Computed values

compound & space group & system & theory & remark & surface energy [J/m²] & observed \\
\hline
Fe2PdAl2B2 & Cmmm & (1 0 0)-oriented surface, film 4.3 angstroms in thickness & HSE06 & doubtful: it includes the strain energy of another functional's geometry & 2.4 & - \\
Rb2PdP2 & Cmcm & (1 0 0)-oriented surface, film 9.7 angstroms in thickness & PBEsol & - & 0.4 & - \\
MgCu2SiS2Se2 & Fmm2 & (1 1 0)-oriented surface, film 5.5 angstroms in thickness & r2SCAN & - & 0.6 & - \\
NiCu6 & C2/m & (001) surface, 15.0 Å film & r2SCAN & doubtful: it includes the strain energy of another functional's geometry & 1.8 & - \\
Mn3Fe2Co2 & R-3m & (11-20)-oriented surface, film 4.8 angstroms in thickness & PBEsol & doubtful & 3.4 & - \\
Cr4ZnC2P & P-6m2 & (11-20) surface, 5.7 Å film & PBEsol & - & 2.5 & - \\
CaAgGa4 & C2/m & (1 1 0)-oriented surface, film 10.2 angstroms in thickness & HSE06 & doubtful: it includes the strain energy of another functional's geometry & 0.7 & - \\
Ge2C & I41/amd & (1 1 0)-oriented surface, film 11.0 angstroms in thickness & PBEsol & - & 1.2 & - \\
Sr2PtSn6 & P-3m1 & (0001)-oriented surface, film 18.0 angstroms in thickness & PBEsol & doubtful: the cells may differ in a second way, such as a distortion that only some of them made, so their differences needn't come from the stated change & 0.7 & - \\
Ti2ZnGe3 & Amm2 & (0 1 0)-oriented surface, film 5.5 angstroms in thickness & HSE06 & doubtful: it includes the strain energy of another functional's geometry & 2.0 & - \\
Hf3Cu & P4/mmm & (1 1 0)-oriented surface, film 8.8 angstroms in thickness & rev-vdW-DF2 & doubtful: it includes the strain energy of another functional's geometry & 2.0 & - \\
Ti2RhC & R-3m & (11-20) surface, 5.9 Å film & HSE06 & doubtful: it includes the strain energy of another functional's geometry & 2.4 & - \\
ordered Sn0.5Ge0.5Se0.5Te0.5 & R3m & (0 1 0)-oriented surface, film 6.3 angstroms in thickness & AM05 & doubtful: it includes the strain energy of another functional's geometry & 0.4 & - \\
Ca3ZnAl3Sn2 & P-62m & (10-10) surface, 6.3 Å film & LDA & doubtful: it includes the strain energy of another functional's geometry & 1.0 & - \\
L12-ordered Fe3Pt & - & (3 1 1)-oriented surface, film 5.5 angstroms in thickness & HSE06 & doubtful: it includes the strain energy of another functional's geometry & 1.8 & - \\
Al2O3 & C2/c & (1 1 0)-oriented surface, film 9.3 angstroms in thickness & LDA & doubtful: it includes the strain energy of another functional's geometry & 1.5 & Al2O3 (phase not stated): mean surface energy = 0.905 J/m² (face) \\